Calculated properties

When an O atom (neighbours Ga at 1.77 Å (which has 4 O), Zn at 2.03 Å (4 O), In at 2.14 Å (5 O)) in low-density a-InGaZnO4 model with ρ = 4.75 g·cm⁻³ (defect-free, quenched sample 3, 1 eV broadening, energy scale calibrated to ZnO's measured peak) is calculated with LAK with a full core hole on r2SCAN geometries (remark: not checked against measurements; a learned potential made the glass), the peak cross-section of the O K-edge absorption (1st of 2 peaks) is 1.07 Mb and the peak cross-section of the O K-edge absorption (2nd of 2 peaks) is 0.44 Mb.